First-principles data

When (cyclopentadienyl)tris(dimethylamido)hafnium adsorbed on a full inhibitor layer of (dimethylamino)trimethylsilane (bound by SiMe3(NMe2) + H* → SiC3H9* + C2H7N; 2.8 per nm²), less one molecule per cell, on amorphous SiO2 surface bearing 4.1 OH groups per nm² (cell footprint 1.45 nm², gas pressure set to 10 Pa) is calculated with transition-state theory on optB88-vdW//r2SCAN+rVV10 (remark: not checked against measurements; one patch of a glass that a learned potential made; the slab has a lower form; with estimated vibrations), the log10 of the equilibrium fractional coverage by the intact molecule, ignoring reactions (250 °C) is -6.2.